First-principles data

## Sc3Ti2TaN6 (C2/m, monoclinic)
r2SCAN meta-GGA results
width of the energy range where the principal components of Re ε differ in sign: 0.00 eV
average interband contribution to Im(ε) in the 800–2500 nm range: 13

## Sc4FePt3 (P4/mmm, tetragonal)
r2SCAN meta-GGA results
electronic density of states N(EF) with SO coupling: 0.70 per eV per atom
cohesive energy Ec including the spin-orbit interaction: 5.47 eV/atom

## InGaHfF6 (C2, monoclinic)
r2SCAN meta-GGA results
valence-band separation Ev1 − Ev2: 1.10 eV

## Cs2SiP2 (Ibam, orthorhombic)
r2SCAN+rVV10 results
principal EFG component Vzz at the P site: 6.40 ×10²¹ V/m²
quadrupole asymmetry parameter for phosphorus: 0.80